Computed values

* tetragonal AlCuPt (space group I4mm, No. 107): PET-OMat-S (machine-learned potential) heat of formation -0.58 eV per atom
* monoclinic Zr₂HfSiO₈ (space group Pm, No. 6): DFT-PBE (remark: doubtful: it includes the strain energy of another functional's geometry) heat of formation -3.13 eV per atom